Within r²SCAN, Br diffusion along the Σ11 symmetric tilt grain boundary of fcc Rh with boundary plane (113) and tilt axis [11̄0] (remark: this method missed its lab check) is found to have a segregation energy from its most stable site in bulk Rh (negative if bound) of -0.74 eV.